First-principles data

CuMn₂InS₄ (I4̄2m), lattice parameters set to CuMn₂InSe₄ values; DFT-LDA; largest spin moment on one atom: 4.668 μB